First-principles data

Within optB88-vdW, a substitutional Co impurity at the Mn site (Co_{Mn}) in AlMn₂ (I4/mmm) (1 in 18) (remark: doubtful: it includes the strain energy of another functional's geometry) is found to have a substitution energy of 0.23 eV. A substitutional Sb impurity at the Te site (Sb_{Te}) (site 2 of 2) in Cd₃S₄Te₂Zn₃ (P3m1) (1 in 8) was studied in DFT-PBEsol, where its substitution energy equals 1.33 eV.